Computed values

compound  case  functional  remark  infrared intensity (per cell, field normal to the surface) [km/mol]
hydroxylated (101) face of α-cristobalite SiO2 with 4.9 OH nm⁻² present as single silanols  band of the O-H stretch of hydrogen-bonded OH bonded to Si (the lower in wavenumber of 2 such; one mode per cell) at the reacting site before the step In-O-H* + HfCl4 → In-O-HfCl3* + HCl (earlier: InMe3 binds at O-H and loses Me as CH4, then H2O replaces the grafted group's Me with OH, releasing CH4 (twice)), cell area 1.6 nm²  PBEsol  not checked against measurements  190